Formula  Method  Remark  Energy barrier for passing through the monolayer from the landing site [eV]
single Cu atom on freestanding pristine monolayer MoSe2 in the 1H phase  RPBE on r2SCAN+rVV10 geometries  not checked against measurements  2.45